NaYbCu2F8 (I422, No. 97) by r²SCAN -> Yb-site μ_spin magnitude (incl. SOC) 0.88 μ_B, Cu-site μ_spin magnitude (incl. SOC) 0.76 μ_B, total spin magnetization with SOC 1.08 μB per formula unit